Simulation summary

| Compound | System | Functional | Remark | Dissociation energy at 0 K [eV] |
|---|---|---|---|---|
| the gas-phase dissociation BMe2(O2CH)⁺ → BMe2⁺ + O2CH | - | ωB97M-V//ωB97X-D3(BJ) | not checked against measurements | 1.83 |
| loss of Cl⁺ from gas-phase MoF₄Cl⁺ leaving neutral MoF₄ | - | ωB97M-V//ωB97X-D3(BJ) | not checked against measurements | 5.60 |
| removal of one neutral fluorine atom from SbF₄⁺ in vacuum to leave SbF₃⁺ | - | ωB97M-V//ωB97X-D3(BJ) | not checked against measurements | 3.67 |
| gas-phase dissociation GaH2Ph⁺ → GaH2⁺ + Ph | - | ωB97M-V//ωB97X-D3(BJ) | not checked against measurements | 1.78 |
| gas-phase dissociation YEtCl2⁺ → YEtCl⁺ (rearranged) + Cl | - | ωB97M-V//ωB97X-D3(BJ) | not checked against measurements | 3.18 |
| gas-phase dissociation GaCpMe2⁺ → GaCpMe⁺ + CH3 | - | ωB97M-V//ωB97X-D3(BJ) | not checked against measurements | 0.74 |
| the gas-phase dissociation Ru(C6H6)(chd)⁺ → Ru(chd) + C6H6⁺ | chd: 1,3-cyclohexadiene | ωB97M-V//ωB97X-D3(BJ) | not checked against measurements | 5.95 |
| loss of C⁺ from gas-phase C₂F⁺ leaving neutral CF | parent molecule: fluoroethynyl radical | ωB97M-V//ωB97X-D3(BJ) | not checked against measurements | 5.54 |
| gas-phase dissociation Rh(allyl)(CO)3⁻ (rearranged) → Rh(allyl)(CO)2⁻ + CO | - | ωB97M-V//ωB97X-D3(BJ) | not checked against measurements | 0.57 |
| gas-phase dissociation SnMe2(OMe)⁺ → SnMe2 + OCH3⁺ (rearranged) | - | ωB97M-V//ωB97X-D3(BJ) | not checked against measurements | 2.85 |
| the gas-phase dissociation GeMeCl3⁺ → GeMeCl2 + Cl⁺ | - | ωB97M-V//ωB97X-D3(BJ) | not checked against measurements | 6.28 |
| gas-phase dissociation BCl(OMe)⁻ → BCl⁻ + OCH3 | - | ωB97M-V//ωB97X-D3(BJ) | not checked against measurements | 5.14 |
| gas-phase dissociation AlCl2(OCH2CF3)⁺ → AlCl2 + OCH2CF3⁺ (rearranged) | - | ωB97M-V//ωB97X-D3(BJ) | not checked against measurements | 2.35 |
| gas-phase dissociation COF2⁻ → FCO⁻ (much stretched) + F | - | ωB97M-V//ωB97X-D3(BJ) | not checked against measurements | 2.87 |
| gas-phase dissociation Hf(vinyl)Cl3⁺ → HfCl3 + C2H3⁺ | - | ωB97M-V//ωB97X-D3(BJ) | not checked against measurements | 2.76 |
| removal of one neutral bromine atom from MoClBr⁺ in vacuum to leave MoCl⁺ | - | ωB97M-V//ωB97X-D3(BJ) | not checked against measurements | 2.64 |
| gas-phase dissociation GaMe(OAc)⁺ → GaMe⁺ + OAc | - | ωB97M-V//ωB97X-D3(BJ) | not checked against measurements | 4.60 |
| gas-phase fragmentation of the InCl₂(OSiH₃)⁻ anion to Cl⁻ and neutral InCl(OSiH₃) | - | ωB97M-V//ωB97X-D3(BJ) | not checked against measurements | 2.52 |
| gas-phase dissociation GeH3(vinyl)⁺ → GeH3⁺ + C2H3 | - | ωB97M-V//ωB97X-D3(BJ) | not checked against measurements | 1.97 |
| the gas-phase dissociation CH2FCH2⁺ (rearranged) → C2H3F + H⁺ | parent molecule: 2-fluoroethyl radical | ωB97M-V//ωB97X-D3(BJ) | not checked against measurements | 7.22 |
| the gas-phase dissociation i-C3F7⁺ → C3F6⁺ + F | parent molecule: heptafluoroisopropyl radical | ωB97M-V//ωB97X-D3(BJ) | not checked against measurements | 3.21 |
| the gas-phase dissociation GaMe(OMe)2⁺ (rearranged) → Ga(OMe)2⁺ + CH3 | - | ωB97M-V//ωB97X-D3(BJ) | not checked against measurements | 2.13 |
| gas-phase dissociation Cu(hfac)⁻ → Cu + hfac⁻ | hfac: hexafluoroacetylacetonato | ωB97M-V//ωB97X-D3(BJ) | not checked against measurements | 1.27 |
| gas-phase dissociation InH3(C2H4)⁺ (rearranged) → InH3 + C2H4⁺ | - | ωB97M-V//ωB97X-D3(BJ) | not checked against measurements | 3.02 |